According to PBE0, Mn substituting for Mg in CaMgGa2 [Fm-3m] (substituted fraction x = 1/8) (remark: doubtful: the moment doesn't fit the electron count, so bands are partly filled on this k-mesh) has a calculated energy of the lowest unoccupied state relative to the highest occupied state of 0.000 eV, a net magnetic moment of the simulation cell (spin only) of 3.751 Bohr magnetons and a maximum local spin moment of 4.313 Bohr magnetons. According to PBEsol, the (100) surface plane of HfZr2Ga2 [P4/mbm] (d_slab = 3.6 Å) has a vacuum work function of 3.86 eV. At the MACE-MPA-0 (machine-learned potential) level, Ta6GeSe11 [P-62m] (closely spaced dopants) (remark: doubtful: it includes the strain energy of another functional's geometry) shows an E(pair) − E(isolated defects) of -1.128 eV. At the optB88-vdW level, CaLaPdAg [Pm] shows an average volume per atom of 25.6 A^3/atom. According to HSE06, In3PSb2 [P-3m1] has a density of states N(E) averaged over approximately E_F ± 0.4 eV of 0.407 states/eV per atom. At the optPBE-vdW level, YSc3Al4N8 [Cm] shows a calculated widest DOS gap near the Fermi level E_F of 1.017 eV and a calculated energy of the lowest unoccupied state relative to the highest occupied state of 1.017 eV. At the HSE06 level, Ag substituting for Bi (9-fold site) in Sr2Bi3 [C2/m] (substituted fraction x = 1/15) shows a density of states N(E) averaged over approximately E_F ± 0.4 eV of 0.216 states/eV per atom. According to r²SCAN+SOC, Zn substituting for Al in Ba3AlO5 [I4/mcm] (1 in 8) has a density of states N(E) averaged over approximately E_F ± 0.4 eV of 0.834 states/eV per atom. At the PBEsol level, a neutral Si vacancy (site 1 of 5) in SnSi5CGe5 [Pmm2] (supercell of 48 atoms) shows a density of states N(E) averaged over approximately E_F ± 0.4 eV of 0.221 states/eV per atom. At the r2SCAN level, Zn2Ga3Al6 [R-3m] shows a lattice constant a of 2.878 Å and a c of 73.63 Å. At the r²SCAN+rVV10 level, Ni substituting for Au in Cs5AuAs2 [R-3m] (substituted fraction x = 1/4) (remark: doubtful: the run may have ended in a false, metastable or unconverged electronic or spin state) shows a ΔE_sub of 1.44 eV. At the SCAN+rVV10 level, the (101) surface of Au4Al [I4/m] (11.6 Å film) shows a density of states N(E) averaged over approximately E_F ± 0.2 eV of 0.295 states/eV per atom. According to PET-OMAD-S (machine-learned potential), Pt substituting for Ag (site 1 of 3) in Ba2Ag4Zn3Ga [C222] (substituted fraction x = 1/12) (remark: doubtful) has a ΔE_sub of -0.85 eV. According to LDA, the (11-20) surface plane of MgZn3Te4 [P3m1] (d_slab = 10.8 Å) has an electron affinity χ of 3.58 eV. At the r²SCAN+rVV10 level, a free-standing 2D crystal of TiMoSe4 shows a density of states N(E) averaged over approximately E_F ± 0.4 eV of 0.542 states/eV per atom. At the PBEsol level, the (100) surface plane of HfRhNiZn [I-4m2] (d_slab = 6.0 Å) shows a γ_surf of 2.15 J/m2. According to RPA@r²SCAN, W2Ru4IrPt [Amm2] has an energy relative to the composition-weighted average of WRu2Ir and WRu2Pt in their Cmcm forms of -9.606 meV/atom. According to MACE-MPA-0 (machine-learned potential), Nb substituting for Sc (16-fold site) in Sc3Pt7Si4 [P-1] (1 in 6) has a ΔE_sub of 1.91 eV. According to HSE06, LuScO3 [Pnma] has a lattice constant a of 5.642 Å, a unit cell dimension b of 7.913 Å, a c of 5.347 Å, a ρ of 7.455 g/cm3, an average nearest-neighbor distance ⟨d_NN⟩ of 2.103 Å and a shortest interatomic distance d_min of 2.064 Å. At the r2SCAN level, C substituting for N (next to 4 Sc and 2 Y) in YSc6InN8 [C2/m] (substituted fraction x = 1/16) shows a calculated energy of the lowest unoccupied state relative to the highest occupied state of 0.155 eV. According to HSE06, a neutral O vacancy (next to 4 Ni and 2 Zn) in Ni4ZnO5 [C2/m] (30-atom supercell, elemental reference states) (remark: not the ground state; doubtful: it includes the strain energy of another functional's geometry) has a formation enthalpy of 4.94 eV. At the AM05 level, the (11-20) surface plane of ZrPd2O6 [P-31m] (d_slab = 10.2 Å) shows an ionization energy of 6.36 eV. At the rev-vdW-DF2 level, Hf4SSe3Te4 [Pm] shows a density of states N(E) averaged over approximately E_F ± 0.4 eV of 0.180 states/eV per atom. According to PBEsol, the (11-20) surface of Pr2O2S [P-3m1] (3.9 Å film) has an average nearest-neighbor distance ⟨d_NN⟩ of 2.277 Å, a vertical distance between the film's topmost and bottommost nuclei of 2.056 Å and a shortest interatomic distance d_min of 2.143 Å.